{"compound": "α-Cs2MoO4", "space_group": "Pnma", "system": "(013) surface", "method": "r2SCAN meta-GGA", "specific surface energy [J/m2]": 0.23}
{"compound": "VRe4B3", "space_group": "I4/mcm", "system": "(102) surface", "method": "r2SCAN meta-GGA", "specific surface energy [J/m2]": 2.84}
{"compound": "La5Th3Ge6", "space_group": "Amm2", "system": "(001) face, alternative slab cut", "method": "r2SCAN meta-GGA", "specific surface energy [J/m2]": 0.91}
{"compound": "NbPt5Si2", "space_group": "P4/mcc", "system": "(001) face", "method": "r2SCAN+rVV10", "remark": "perhaps lowered by a distortion", "specific surface energy [J/m2]": 1.96}
{"compound": "HfZr2N4", "space_group": "I-42d", "system": "(213) face", "method": "r2SCAN meta-GGA", "specific surface energy [J/m2]": 2.01}
{"compound": "AgScHfSe4", "space_group": "Pm", "system": "(001) surface", "method": "r2SCAN meta-GGA", "specific surface energy [J/m2]": 0.29}
{"compound": "BaSrIrTaO6", "space_group": "F-43m", "system": "(111) surface", "method": "r2SCAN meta-GGA", "specific surface energy [J/m2]": 1.56}
{"compound": "Ba4GeO", "space_group": "Cmcm", "system": "(101) face", "method": "r2SCAN meta-GGA", "specific surface energy [J/m2]": 0.34}